Calculated properties

## indium arsenide [#216], [111] tensile test at a constant confining pressure of 4 GPa, other stresses relaxed, stress and strain measured from the hydrostatically compressed state
DFT (r2SCAN) results
frequency of the softest non-translational phonon mode in a small supercell under 17.5% tensile strain (negative values denote imaginary modes): 1.26 THz

## O₃ adsorbed on graphite(0001), molecular adsorption, coverage 0.77 nm⁻²
r2SCAN+rVV10 results
shortest nonbonded distance from O of the adsorbed species to C of the substrate surface: 3.00 Å
largest change in O–O bond distance upon adsorption: 0.024 Å

## Al₂O₃ (amorphous, 7.2 surface OH per nm²), C atom (bonded to 3 H and C; 2.3 Å above the adsorbate-free surface's top heavy atom) of intact adsorbed Hf(NEtMe)4, coverage 0.45 × 10¹⁴ cm⁻²
r2SCAN+rVV10 results
remark: one small patch, and a learned potential made the glass; the surface is metastable, as it has a lower form; at best metastable, as a reacted form is lower
d(C–H): 1.09 Å
C-C bond distance: 1.53 Å

## clean (001) face of TiSi₂ in the C54 structure, surface Ti atom (bonded to 8 Si, and to N of the adsorbate; 0.2 Å above the adsorbate-free surface's top heavy atom) beside intact adsorbed Zr(NMe2)4, coverage 0.64 × 10¹⁴ cm⁻²
r2SCAN on r2SCAN+rVV10 geometries results
remark: the thin slab distorts; the surface is metastable, as it has a lower form; a bond of the surface opens
Bader atomic charge q(Ti) in the electronic ground state: 1.35 e
Ti Bader charge (core-hole state, incl. hole charge): 0.95 e

## rutile magnesium fluoride [#136], magnesium-site bismuth (BiMg)
DD-RSH-CAM results
E_ZPL (hole capture, initial charge 0): 10.01 eV
reorganization energy for hole capture by the q = 0 defect: 1.95 eV
average vibrational quantum for hole capture by a center of charge 0: 54 meV
lower-bound estimate of the Huang–Rhys parameter S for hole trapping in charge state 0: 36.2
classical hole capture barrier (q = 0): 8.34 eV
PL band maximum ħω_max for radiative capture of a VBM hole in charge state 0: 8.06 eV

## clean Si-Co-Si trilayer-terminated CoSi₂(111), surface Co atom (bonded to 7 Si, and to Al of the adsorbate; 0.6 Å below the adsorbate-free surface's top heavy atom) beside intact adsorbed Al(NMe2)3, coverage 0.91 × 10¹⁴ cm⁻²
r2SCAN ΔSCF on r2SCAN+rVV10 geometries results
remark: its lab check passed, but had no case like this
ΔBE(Co 2p3/2) vs. the substrate peak: 0.03 eV
Co 2p3/2 XPS shift due to initial-state effects, measured from the substrate's own peak: 0.06 eV
screening component of the substrate-referenced cobalt 2p3/2 binding-energy shift: -0.03 eV

## Cl/Si(111) (1 ML, one Cl on each top Si), C atom (in CH3; bonded to 3 H, and to Si of the surface) of reacted AlMe2(OiPr) (split into C4H10AlClO (with Cl from the slab, with no bond to the surface) and CH3 (on Si)), coverage 0.87 × 10¹⁴ cm⁻²
PBEsol ΔSCF on r2SCAN+rVV10 geometries results
remark: not checked against measurements; other products may be lower
C 1s core-level shift (CLS) referenced to C coordinated by 3 H and Al in the free Al(CH3)2(OiPr) molecule: -0.78 eV

## solid Hf(C6H10NO2)2(OtBu)2 (C6H10NO2 has SMILES CC([O-])=CC(=O)N(C)C), molecular crystal, space group C2/c, 2 formula units per primitive cell, hypothetical packing copied from the Ti analogue
rev-vdW-DF2 results
remark: this method missed its lab check on differences between like compounds; probably too high, as the crystal has no thermal expansion or disorder; a very soft mode may overstate the entropy and pressure
sublimation entropy ΔS_sub at 298 K and 1 bar: 321 J/(mol K)

## a-InGaZnO₄, O atom (bonded to 2 In, 1 Ga and 1 Zn; 3.43 Å from the defect) at an O vacancy with one H 4.0 Å away (charge -1; as H on metal; the missing O was bonded to 1 In, 1 Ga and 1 Zn; the metals nearest to the vacant site are Ga at 1.4 Å, In at 1.7 Å, Zn at 2.2 Å, Zn at 3.3 Å and In at 3.5 Å)
LAK on r2SCAN geometries results
remark: such values missed their lab check; a learned potential made the glass; metals trap two of the electrons, and in HSE06 such forms are almost never as stable as charge +1
nuclear quadrupole coupling constant C_Q of ¹⁷O: 3.51 MHz

## pristine (101̄0) facet of Ru, ordered monolayer of the phosphonic acid C8H19O3P (R-PO(OH)2 → RPO3H* + ½ H2, R = octyl)
BEEF-vdW on rev-vdW-DF2 geometries results
remark: this kind of calculation missed its lab check
molecular surface concentration (3.49 or 4.36, whichever has the lower energy per molecule): 4.36 molecules/nm²

## trinickel silicide [#221], Hf solute, element-rich limits at μi = μi(pure element) or where a vacancy formation energy reaches zero, other compounds neglected
optB86b-vdW on r2SCAN geometries results
remark: the same calculation in r2SCAN missed its lab check; this route is in doubt
Q (V_Ni mechanism, equilibrium, Ni-rich, from the most stable site): 4.26 eV
activation energy for Ni-vacancy-mediated diffusion at equilibrium under Si-rich conditions, referenced to the most stable site: 1.57 eV

## bare p(2x2) Ge(100) slab with buckled Ge–Ge dimers, band of the Hf-N stretch of N bonded to two C and Hf (mixed with the rock of CH3 bonded to N; symmetric N-C stretch of CH3 bonded to N; one mode per cell) at the reacting site after the step Hf(NMe2)4 → Hf(NMe2)3* + NMe2*, in-plane cell area of 1.3 nm²
r2SCAN+rVV10 results
remark: the product may have lower forms
ω_harm: 552 1/cm
harmonic wavenumber after deuteration (H → D): 490 1/cm

## ZnTe [F-43m], vacancy on Te's site, charge +2, no free-carrier scattering, 1e20 defects/cm³
HSE06 (partly with r2SCAN force constants) + T-matrix and Boltzmann transport results
remark: the same calculation in r2SCAN missed its lab check on dopants that give free carriers; the defect's scattering is probably a little low; a lower structure may have been missed; this charge state may not be the stable one
mode-averaged phonon-defect scattering rate at ν = 0.5 THz: 1.2 ns⁻¹
mode-averaged phonon-defect scattering rate at ν = 1 THz: 33 ns⁻¹
mode-averaged phonon-defect scattering rate at ν = 1.5 THz: 100 ns⁻¹
mode-averaged phonon-defect scattering rate at ν = 2 THz: 100 ns⁻¹

## aqueous-phase Si–F hydrolysis of Si(OH)₃-F by H2O, 1 extra explicit H2O, pure water with no added etchant, stepwise via adduct
ωB97M-V/C-PCM//B3LYP-D4 results
remark: this method missed its lab check; the change with temperature is unreliable
decadic logarithm of the Eyring–Polanyi rate per bond in s⁻¹ at 80 °C in neat water: -3.7
decadic logarithm of the Eyring–Polanyi rate per bond in s⁻¹ at 160 °C in neat water: -2.1

## MoCp(CO)2(NO) adsorbed on Mo(110) precovered with 4.6 NH per nm², 1.75 nm² cell
rev-vdW-DF2 results
remark: this method missed its lab check on clean surfaces; an adsorbed state may be short-lived; it may split as it lands
coverage-induced change in adsorption energy from the clean surface (positive if weaker): 0.76 eV

## amorphous indium gallium zinc oxide with an atomic ratio of In:Ga:Zn = 3:2:1, O atom (bonded to 3 Ga; 3.33 Å from the defect) at an O vacancy (charge +2; the missing O was bonded to 2 In, 1 Ga and 1 Zn; nearest metals In at 2.3 Å, In at 2.3 Å, Ga at 2.3 Å, Zn at 2.4 Å and Ga at 3.6 Å)
LAK on r2SCAN geometries results
remark: such values missed their lab check; a learned potential made the glass; includes a lasting rearrangement of the glass
nuclear quadrupole coupling constant C_Q of ¹⁷O: 4.69 MHz

## pentatitanium trisilicide [#193], F bound to the Ti vacancy, F at V_Ti, lowest-energy of the inequivalent Ti sites, CN = 5 Ti, E_f of V_Ti included, μ_F from HF releasing H₂, μ_Ti from pure Ti
DFT (r2SCAN) results
remark: not checked against measurements; a site further from the vacancy may bind it more
solution energy E_sol excluding zero-point energy: 1.55 eV
heat of solution with zero-point correction: 1.48 eV

## reaction [Ru(C₃H₄N₂)(H₂O)₅]²⁺ + C₃H₄N₂ ⇌ [Ru(C₃H₄N₂)₂(H₂O)₄]²⁺ + H₂O in aqueous solution, ligand, in any protonation state: pyrazole
r2SCAN-D4/SMD//B3LYP-D4 with 12 explicit outer waters results
remark: the same calculation in ωB97M-V/SMD missed its lab check; the method's mean absolute error on like measurements is 2.9 log units
log K for binding at 25 °C: 10.0

## O-doped wurtzite AlN with O on 6.25% of anion sites and charge-compensating vacancies on 2.08% of cation sites, (0001) film at -2% biaxial strain, Al47N45O3 cell, uniform polarization reversal through the layered hexagonal structure
DFT-LDA results
½ΔP on switching, c-axis component: 142.0 μC/cm2

## wurtzite AlN [P63mc], interstitial N next to interstitial N, charge +1, spin 1/2, about C1 symmetry, nucleus: Al with 4 N at 1.85 to 1.88 Å, 2.91 Å from the atom with the most spin
PBEsol on HSE06 geometries results
remark: the isotropic part lacks core polarization
a_iso(²⁷Al): 21.2 MHz
²⁷Al anisotropic hyperfine constant b (A∥ = a + 2b): 2.27 MHz

## substrate-free Hf₀.₅Zr₀.₅O₂ film with a thickness of 8 cation layers, cut parallel to the (101) plane of the polar Pca21 crystal, polar c axis, alternating Hf/Zr planes, (1×2) surface cell, 1 O²⁻ added to the positive face and as many removed from the negative face per 74 Å²
r2SCAN+rVV10 results
remark: not checked against measurements
vertical distance from cation layer 7 to cation layer 8, counted from the surface with positive bound charge: 1.666 Å

## amorphous indium gallium zinc oxide with an atomic ratio of In:Ga:Zn = 10:1:1, In atom (bonded to 6 O at 2.09 to 2.34 Å), melt-quench model no. 5, without defects
r2SCAN with semicore states results
remark: such values missed their lab check, which had only other elements; a learned potential made the glass
QCC C_Q for In-115: -174 MHz

## SiOₓ glass (x = 1.5, simulated as Si₄₄O₆₆), reaction Si-Si + HCl → Si-Cl + H-Si of one molecule with one Si-Si bond, site-averaged over 3 representative bonds
rev-vdW-DF2 on r2SCAN+rVV10 geometries results
remark: the same calculation in r2SCAN+rVV10 missed its lab check on reaction energies; the glass is a bond-switching model; many such bonds gave no path
reaction energy ΔE referenced to the isolated molecule and the bare glass, negative if favorable: -0.06 eV

## gaseous MoH2F2, name: difluorodihydridomolybdenum
binary-encounter-Bethe (BEB) theory on G0W0 levels//ωB97X-D3(BJ) results
remark: not checked against measurements; a ground state's spin is unsure
maximum total EI cross section: 8.12 Å²
E(σ_max) for electron-impact ionization: 91 eV

## [TeOF₅(OH)]²⁻ + 2 H⁺ + 2 e⁻ ⇌ [TeF₅(OH)]²⁻ + H₂O couple in water
ωB97M-V/SMD//B3LYP-D4 with 12 explicit outer waters results
remark: the method's mean absolute error on like measurements is 0.19 V
standard half-cell reduction potential versus SHE: 1.37 V

## Al-As bond oxidation in an aqueous medium with H₂O₂ as the oxidizing agent (AlAs represented by an AlCl₂(H₂O)-AsH₂ cluster), 1 M etchant, +3 explicit H2O, multi-step oxidation
ωB97M-V/SMD//B3LYP-D4 results
remark: this method missed its lab check; probably too high, as this functional overestimates saddles with a long O-O bond; includes the metal's uptake of water; the metal may hold too few waters
electronic energy of the fourth transition state relative to the separated reactants (As-O forms, Al-As breaks and O-O breaks): -27.7 kJ/mol

## (101)-oriented alpha-cristobalite SiO₂ with 4.9 Q3 Si-OH surface sites per nm², band of the O-H stretch of weakly hydrogen-bonded OH bonded to Si (the lower in wavenumber of 2 such; one mode per cell) at the reacting site before the step Hf-O-H* + TiCl4 → Hf-O-TiCl3* + HCl (earlier: HfCl4 binds at O-H and loses Cl as HCl, then H2O replaces the grafted group's Cl with OH, releasing HCl (three times)), in-plane cell area of 1.6 nm²
r2SCAN+rVV10 results
average length of the stretching bonds: 0.969 Å
longitudinal interatomic force constant (Cartesian IFC) of the bond: 46.8 eV/Å²
HB length (H...O): 2.29 Å

## O vacancy near the interface of HfO2/SiO2 on Si(001) (model 2), a-SiO₂ region, 2.6 Å from interface 1 (top face of Si(001) facing SiO₂)
TASK results
remark: one site in one model; one charge is only metastable; the same calculation in HSE06 missed its lab check
(+2/+1) charge transition level above the Si VBM: -0.79 eV
(+2/0) charge transition level above the Si VBM: -1.10 eV
(+1/0) charge transition level above the Si VBM: -1.41 eV

## hydroxylated monoclinic HfO₂(001) surface (7.6 bridging OH/nm²), surface Hf atom (bonded to 6 O, and to C of the adsorbate; 1.1 Å below the adsorbate-free surface's top heavy atom) beside intact adsorbed CO, coverage 0.95 × 10¹⁴ cm⁻²
PBEsol ΔSCF on r2SCAN+rVV10 geometries results
remark: its lab check passed, but had no case like this; less sure for a transition metal in a compound
ΔBE(Hf 4f7/2) vs. the substrate peak: 0.04 eV

## wurtzite gallium nitride [#186], aluminum-nitrogen pair (Al_Ga–Nᵢ), charge 0, C1 symmetry, local vibrational mode: the 6th highest of 6, in a phonon gap
DFT (r2SCAN) results
remark: its lab check passed, but had no case like this
Δω_harm (¹⁴N → ¹⁵N at the defect N): -2.4 1/cm
¹⁴N → ¹⁵N isotope shift of the harmonic frequency for an N atom 1.37 Å from the defect N atom: -1.6 1/cm

## pristine (110) facet of W, ordered monolayer of the thiol C6HF5S (R-SH → RS* + ½ H2, R = pentafluorophenyl), 2.83 molecules/nm², 1 per cell
BEEF-vdW on rev-vdW-DF2 geometries results
remark: this kind of calculation missed its lab check; such changes were mostly too negative; a packing with broken molecules is lower, so the layer may not last
work function change upon coating: 0.01 eV

## interstitial O near the a-Al₂O₃/a-In₃GaZn₂O₈ interface, 1.3 Å inside a-Al₂O₃ from interface 1, coordinated by 2 O (q = +2) or 3 Al (q = -2)
DFT (r2SCAN) results
remark: one site in one model; shallow levels aren't counted; includes a wider rearrangement of the stack; the defect moves or rebonds away from this site; its depth differs with its charge
stable charge state at the VBM of amorphous In₃GaZn₂O₈: 1 e
equilibrium charge state at EF = EC in a-In₃GaZn₂O₈: -2 e